First-principles data

At the r²SCAN level, monoclinic As3GaIn3P in Cm, No. 8 (ε_biax = +2% in the (001) plane, all other strains zero) shows a strain energy E_s of 9.193 meV/atom and a ⟨σ_∥⟩ (tension positive) of 2.696 GPa.

At the PET-OMat-S (machine-learned potential) level, monoclinic AgAl4Ba2Mg in C2/m, No. 12 (uniaxial [010] strain of +1.6%) shows a strain energy E_s of 1.064 meV/atom and a σ (uniaxial, tension positive) of 0.763 GPa.

At the LDA level, rhombohedral CdCN2 (cadmium cyanamide) in R-3m, No. 166 (strained +3.6% in shear between [11-20] and [0001]) shows a strain energy E_s of 0.227 meV/atom and a shear stress τ of 0.184 GPa.

According to r²SCAN, monoclinic AgAlCdTe3 in Cm, No. 8 (-0.8% (001) biaxial strain) has a strain energy E_s of 0.801 meV/atom and a ⟨σ_∥⟩ (tension positive) of -0.468 GPa.